r2SCAN with semicore states run on amorphous Ga2O3, Ga atom (bonded to 5 O at 1.88 to 2.02 Å), defect-free, quenched sample 8 (remark: such values missed their lab check; a learned potential made the glass; the sign means little, as η is near 1) finished: ⁷¹Ga quadrupolar coupling constant C_Q = 13.8 MHz
r2SCAN run on amorphous Ga-Zn mixed oxide with a molar Ga-to-Zn ratio of 5:1, Ga atom (with a share of the trapped electrons; neighbours O at 1.86, 1.88 and 1.90 Å; nearest metal Ga at 2.43 Å; 1.55 Å from the defect) at an O vacancy holding one H (charge -1; as H on metal; the missing O was bonded to 3 Ga; nearest metals Ga at 1.5 Å, Ga at 1.5 Å, Ga at 1.8 Å, Ga at 3.3 Å and Ga at 3.5 Å) (remark: such values missed their lab check; a learned potential made the glass; metals trap two of the electrons) finished: ⁷¹Ga quadrupolar coupling constant C_Q = 17.9 MHz, electric-field-gradient (EFG) asymmetry η = 0.41
LAK on r2SCAN geometries run on amorphous In-Ga mixed oxide with a molar In-to-Ga ratio of 1:2, Ga atom (bonded to 6 O; 3.94 Å from the defect) at interstitial H (charge +1; as a hydroxyl; nearest metals Ga at 2.6 Å, Ga at 2.6 Å, Ga at 2.7 Å, Ga at 3.1 Å and In at 3.3 Å) (remark: such values missed their lab check; a learned potential made the glass; includes a lasting rearrangement of the glass) finished: ⁷¹Ga quadrupolar coupling constant C_Q = 8.5 MHz
HSE06 on r2SCAN geometries run on amorphous multicomponent oxide with In, Ga and Zn cations in a mole ratio of 1:4:1, Ga atom (bonded to 5 O; 3.42 Å from the defect) at an O vacancy (charge +2; the missing O was bonded to 2 Ga and 1 Zn; nearest metals Ga at 1.9 Å, Zn at 2.1 Å, Ga at 2.6 Å, Ga at 3.4 Å and Ga at 3.4 Å) (remark: such values missed their lab check; a learned potential made the glass; includes a lasting rearrangement of the glass) finished: ⁷¹Ga quadrupolar coupling constant C_Q = -10.9 MHz